{"compound": "amorphous InGaZnO4", "system": "In atom (neighbours O at 2.00, 2.05, 2.09 and 2.21 Å; nearest metal Zn at 2.96 Å; 2.36 Å from the defect) at an O vacancy (charge +2; the missing O was bonded to 3 In and 1 Zn; nearest metals In at 2.2 Å, Zn at 2.3 Å, In at 2.4 Å, In at 2.6 Å and Ga at 3.1 Å)", "method": "LAK on r2SCAN geometries", "remark": "such values missed their lab check, which had only other elements; a learned potential made the glass", "¹¹⁵In nuclear quadrupole coupling constant (C_Q) [MHz]": -389, "asymmetry parameter η of the electric field gradient tensor": 0.64}
{"compound": "In-Ga-Zn oxide (amorphous, 5:1:6 metal atomic ratio)", "system": "Zn atom (bonded to 5 O; 3.40 Å from the defect) at interstitial H (charge +1; as a hydroxyl; nearest metals Zn at 2.6 Å, Ga at 2.7 Å, Zn at 2.8 Å, Zn at 2.8 Å and In at 2.9 Å)", "method": "LAK on r2SCAN geometries", "remark": "such values missed their lab check; a learned potential made the glass", "⁶⁷Zn NMR quadrupolar coupling parameter C_Q [MHz]": 9.3}
{"compound": "PF2 adsorbate on CoSi2(111), Si-terminated", "method": "rev-vdW-DF2", "Bader charge on the adsorbate (net) [e]": -0.46, "adsorption-induced work function change at a coverage of one adsorbate per 1.12 nm² [eV]": -0.01, "largest harmonic frequency of the adsorbed species [cm^-1]": 807}
{"compound": "carbon", "space_group": "Fd-3m, no. 227", "system": "substitutional fluorine atom, charge -1, spin 1, about C3v symmetry, nucleus: C with 3 C at 1.46 to 1.48 Å, with the most spin, mean of 3 alike", "method": "r2SCAN on HSE06 geometries", "remark": "in a test radical the isotropic part was over 25% off the all-electron value", "A_iso(¹³C) [MHz]": 91.5, "¹³C anisotropic hyperfine parameter b (A∥ = a + 2b) [MHz]": 30.9}
{"compound": "Mg2Ni3P", "space_group": "R-3m, no. 166", "method": "RPBE", "remark": "not checked against measurements", "square of the intraband plasma energy along the a axis [eV²]": 12.6, "squared Drude plasma frequency (ħω_p)² along c [eV²]": 44.2}
{"compound": "polar Pca2₁ Hf0.5Zr0.5O2 containing Mg on 3.12% of cation sites together with compensating O-site vacancies on 1.56% of O sites", "system": "biaxially strained (+2%) (111) film, single Zr16Hf15MgO63 SQS, coherent polarization reversal, O-crossing path through Pbcm (cation planes traversed)", "method": "r2SCAN+rVV10", "anion switching displacement relative to the cations (mean) [Å]": 0.756, "mean effective charge of an anion over its switching displacement [e]": -2.01}
{"compound": "gas-phase ion-pair formation e⁻ + SiH2Me → SiH2⁻ + CH3⁺ + e⁻", "method": "PBE0-D3(BJ)//ωB97X-D3(BJ)", "remark": "not checked against measurements", "0 K thermochemical limit for the reaction [eV]": 11.68}
{"compound": "an O vacancy near the interface of SiO2 on 4H-SiC(11-20)", "system": "0.0 Å into the amorphous SiO2 from interface 1, total charge 0, reaction: Si-Si + H2 → Si-H + H-Si", "method": "r²SCAN", "remark": "one path at one site in one model; may include a change elsewhere in the stack; not checked against measurements", "transition-state energy relative to the isolated neutral site and gas-phase H2 [eV]": 2.19, "final-state energy, EFS, with the bare neutral site and H2 in the gas phase as the energy zero [eV]": 0.38}
{"compound": "an isolated pair of neutral Y and Sn atoms", "system": "lowest electronic state found, classical scattering by the repulsive part of the potential, Y striking Sn at rest, by laboratory energy", "method": "scalar-relativistic r2SCAN", "remark": "not checked against measurements", "nuclear contribution to the stopping cross section at 175 eV [eV Å²]": 462, "nuclear contribution to the stopping cross section at 525 eV [eV Å²]": 855, "nuclear contribution to the stopping cross section at 1749 eV [eV Å²]": 1580, "nuclear contribution to the stopping cross section at 5247 eV [eV Å²]": 2520}
{"compound": "clean (110) facet of W", "system": "reaction MoCp2H2 → C10H11Mo* + H* (by C-H scission; MoCp2H2 = bis(cyclopentadienyl)dihydridomolybdenum) at a full inhibitor layer of acetylacetone (enol) (bound by Hacac → C5H7O2* + ½ H2; 2.7 per nm²), surface cell area 1.48 nm²", "method": "rev-vdW-DF2//r2SCAN+rVV10", "remark": "not checked against measurements; the inhibitors move aside, over an unknown barrier", "apparent activation energy relative to the separated reactants [eV]": 2.22, "activation barrier relative to the adsorbed state [eV]": 2.70, "ΔE, separated reactants → adsorbed products [eV]": 1.60}
{"compound": "hydrogenated amorphous silicon carbon nitride (SiCN:H) with 39 at.% H (model composition Si36N22C28H54)", "system": "one He atom, at the bottleneck window of one cell, a ring made up of 13 Si, 10 C and 3 N, centered 1.98 Å from the nearest atom of the guest-free glass, shortest contact r(He···H) = 2.04 Å", "method": "rev-vdW-DF2 on r2SCAN+rVV10 geometries", "remark": "not checked against measurements; the glass is a bond-switching model", "Ea for permeation (highest transition state on the easiest route through the glass vs. the free gas) [eV]": 0.16, "Ea for diffusion (highest transition state on the easiest route through the glass vs. the most stable site) [eV]": 0.21}
{"compound": "the reaction HCl* → Cl* + H* on N-terminated ε-TaN(10-11)", "method": "rev-vdW-DF2", "remark": "this method missed its lab check; no saddle, as the path falls straight to the products; a reactant or product has no intact minimum", "maximum energy along the proposed reaction path, relative to the gas-phase reactant [eV]": -0.92}
{"compound": "elementary step HCO* → CO* + H* on the Si-terminated (011) surface of PtSi (axes b < a < c)", "method": "RPBE//rev-vdW-DF2", "reaction barrier measured from the adsorbed reactant [eV]": 0.52}
{"compound": "gaseous InCpCl2", "method": "PBE0-D3(BJ)", "shortest In-C bond length (center to ligand) [Å]": 2.307, "longest indium-carbon distance from centre to ligand [Å]": 3.280, "shortest In-Cl bond length (center to ligand) [Å]": 2.309, "longest indium-chlorine distance from centre to ligand [Å]": 2.329, "partial charge on the central In from IAO population analysis [e]": 1.01, "Bader charge of the central In atom [e]": 1.51}
{"compound": "the fifth transition state in the aqueous cleavage of the Si-N bond of Si(NH2)2F-NHSiH3 (a cluster model of silicon nitride) by acid hydrolysis with H3O⁺", "system": "2 further explicit waters, etchant at 1 mol/L, associative path; at this point: Si-N breaks", "method": "B3LYP-D4/C-PCM", "Si–N(leaving group) distance [Å]": 2.931, "imaginary frequency (absolute value) [cm^-1]": 49}
{"compound": "otherwise H-covered Ge(001)-2×1, with its top layer of Si", "system": "band of the bend of SiH bonded to two Ge (the higher in wavenumber of 2 such; one mode per cell) at the reacting site after the step Cl* + H* → HCl(g) (with both atoms from the first of two neighbouring top atoms that aren't dimerised (SiH-Cl and SiH-H); each site atom also has an outer H), 2.6 nm² surface cell", "method": "GGA-PBEsol", "remark": "not checked against measurements; the product may have lower forms", "per-cell infrared absorption intensity for light polarized normal to the surface [km/mol]": 0.0}